First-principles data

formula, system, method, remark, energy of the transition state relative to the gas-phase reactant [eV]
reaction N2H4* → 2 NH2* on Ru(10-15) precovered with 1.2 dmpd per nm², "1.69 nm² cell, dmpd: 2,4-dimethylpentadienyl", optB88-vdW//rev-vdW-DF2, the same calculation in rev-vdW-DF2 missed its lab check on clean surfaces' barriers; any barrier to entering the layer is left out, -1.35
reaction Hf(CH3O)(MeCp)2(CH3)* → Hf(cyclo[C(CH2)CHCHCHCH])(CH3O)(MeCp)(CH3)* + H* on Hf/N-terminated HfN(100), -, RPBE//rev-vdW-DF2, -, 1.71